When C₄H₈N₂S₂ (C2/c) (at 4 gigapascals) is calculated with HSE06+D3, the maximum distance from S to its first-shell neighbors is 1.831 Å and the dilatation ΔV/V is -17.37 %. When InGa₅Te₃Se₃ (Cm) (biaxially strained by -0.5% in the (001) plane) is calculated with vdW-DF-cx, the electron effective mass m* is 0.26 m0. We ran DFT (r2SCAN) on K2SI3Br3 (Fmm2) (+1.6% biaxial strain in the (001) plane) and found that its volume per atom is 35.7 Å^3/atom. When C2H6Cl5SeTa (Cmc21) (-1% biaxial strain in the (001) plane) is calculated with rVV10, the direction-averaged hole mass mh (harmonic mean) is 3.272 m0, the strain energy is 0.263 meV per atom and the average in-plane stress (tensile positive) is -0.248 GPa. We ran hybrid DFT (HSE06) on ZrNi₆Zn (P-6m2) (remark: doubtful: it includes the strain energy of another functional's geometry) and found that its formation energy is -0.20 eV per atom. We ran hybrid DFT (HSE06) on NaLiGeTeO6 (R3) (+1% biaxial strain in the (0001) plane) and found that its electron effective mass m* is 0.47 m0. When YPdAl₅ (P4/mmm) (-0.5% [100] uniaxial strain) is calculated with v2-sregTM, the density of electronic states g(E) within roughly 0.2 eV on either side of the Fermi level is 0.311 states/eV per atom. When Nb2O5 (C2/m) (+3.38% shear strain between [100] and [010]) is calculated with rSCAN, the theoretical Eg (direct) is 3.245 eV. In experiments on unstrained Nb2O5 (orthorhombic, Pbam), the band gap is 3.5 eV. When CrPtF6 (P-1) (spins alternating (100) planes) is calculated with DFT (r2SCAN), the highest spin magnetic moment among all atomic sites is 2.836 μ_B. When IrCo₂NiGa₄ (R-3m) is calculated with DFT-PBEsol, the volume per atom is 12.3 Å^3/atom. When Pb₃Hg₂S₄Te (R3m) (at 2 gigapascals) is calculated with DFT (r2SCAN), the density of electronic states g(E) within roughly 0.2 eV on either side of the Fermi level is 0.064 states/eV per atom. When Mo5Ni6Al (Immm) is calculated with HSE03, the density of electronic states g(E) within roughly 0.4 eV on either side of the Fermi level is 0.719 states/eV per atom.